rhombohedral Sc2BiTe in #166
functional: PET-MAD-S 1.6 (machine-learned potential)
shear modulus (Hill average): 33.02 GPa
Young's modulus (Hill average): 83.52 GPa
elastic constant C11: 102.0 GPa
elastic constant C12: 32.35 GPa
elastic constant C13: 44.08 GPa
elastic constant C33: 87.55 GPa

monoclinic Co6Hf2ZrSi6 in #12
functional: r2SCAN
lattice constant a: 14.19 Å
lattice constant b: 5.240 Å
lattice constant c: 5.455 Å

W2Co3Ni3 in R32, (10-10) surface, 5.8 Å film
functional: WC
remark: doubtful: it includes the strain energy of another functional's geometry
surface energy: 3.4 J/m²

monoclinic Cu2HfSe3 in #11
functional: B1WC
median energy of the optical transitions: 4.563 eV

r-TiAl2, substitutional manganese impurity at the aluminum site (Mn_Al) (next to 8 Al and 4 Ti), 1 in every 16 substituted
functional: PBEsol
substitution energy: 0.7 eV

cubic MgTaIrZn in #216, (110) slab, film 8.9 angstroms in thickness
functional: PBEsol
work function: 4.4 eV

monoclinic Sn2TiS4Se2 in #12
functional: r²SCAN+D3(BJ)
shear modulus (Hill average): 21.57 GPa
Young's modulus (Hill average): 53.59 GPa
Poisson's ratio (Hill average): 0.242

monoclinic ordered BaScAuTe1.5Se1.5 in #6
functional: PET-MAD-S 1.6 (machine-learned potential)
shear modulus (Hill average): 21.74 GPa
Young's modulus (Hill average): 55.93 GPa
highest zone-centre vibration of the computed cell: 243.1 cm⁻¹
energy of mixing from BaScAuTe3 and BaScAuSe3 in the P21/m structure: 50.78 meV/atom
Poisson's ratio (Hill average): 0.286
longitudinal speed of sound in a polycrystal: 3.334 km/s

Ni2InGa2, (10-10) slab, slab thickness of about 11 Å, indexed in the ordered cell, Ga atoms nearest the surface replaced with Zn
functional: PBEsol
work function: 4.6 eV

BeHgS2 in Pna21
functional: HSE06
volume: 19 Å³ per atom

Hf2Ni12P7 in P-6, Zr substituting for Hf (18-fold site), 1 in 4
functional: PBEsol
substitution energy: -0.4 eV

Hf3Ta4C7 in P1
functional: r2SCAN
lattice constant a: 3.203 Å
lattice constant b: 3.204 Å
lattice constant c: 18.43 Å

trigonal Sr3Ga3Ge2NbO14 in #150, substitutional cobalt impurity at the gallium site (Co_Ga), 1 in every 6 substituted
functional: HSE06
lattice constant a: 8.392 Å
lattice constant c: 5.125 Å
mean distance from the doped site to its 4 nearest neighbours: 1.879 Å
change in volume per atom: -0.108 %

cubic NaRa2O6At in #225, neutral interstitial copper atom (Cu_i), 30-site supercell, all Δμ = 0 relative to the elemental phases
functional: r²SCAN+D3(BJ)-ATM
defect formation energy: 2.9 eV

tetragonal ordered Hf2.5Ti0.5Ni2Zn in #139
functional: PET-OMat-S (machine-learned potential)
remark: doubtful: the cell and its end members may not have kept one structure
energy of mixing from Ti3Ni2Zn and Hf3Ni2Zn in the P4/mmm structure: 11.90 meV/atom

hexagonal LaZnSi in #187
functional: PBEsol
volume: 22 Å³ per atom